DFT results

DD-PBE0 on HSE06 geometries run on zinc blende gallium arsenide [#216], Ga(As)-S(As), charge 0, spin 1/2, about C1 symmetry, nucleus: As with 4 Ga at 2.45 to 2.51 Å, 3.95 Å from the atom with the most spin (remark: sensitive to the k-mesh; the isotropic part lacks core polarization) finished: isotropic hyperfine coupling to arsenic-75 = 52.8 MHz, ⁷⁵As anisotropic hyperfine constant b (A∥ = a + 2b) = 22.2 MHz